Task: estimate the r²SCAN result for ZrAgPdAl (space group I-4m2) (at the lattice parameters of ZrRhPdAl).
Answer: D(E) averaged from about 0.2 eV below to about 0.2 eV above E$_{F}$ 0.412 states/eV per atom, average band velocity magnitude at E$_{F}$ 3.683 10⁵ m/s, direction-averaged Drude plasma frequency 3.271 eV, unscreened plasma energy in the basal plane 3.530 eV, intraband plasma frequency ω$_{p}$ (E ∥ c) 2.678 eV and bulk resistivity × MFP, directional mean 21.31 10⁻¹⁶ Ω m²

Q: What does PBEsol give for La$_{3}$YSe$_{8}$ (space group Cm)?
A: The hole effective mass (harmonic mean over directions) is 0.457 m_e, the G$_{VRH}$ is 17.44 GPa, the Young's modulus (Voigt–Reuss–Hill average) is 47.73 GPa, the ω$_{max}$(Γ) of the simulation cell is 223.3 cm^-1, the Hill-averaged Poisson ratio is 0.369 and the polycrystalline longitudinal sound velocity is 3.845 km/s.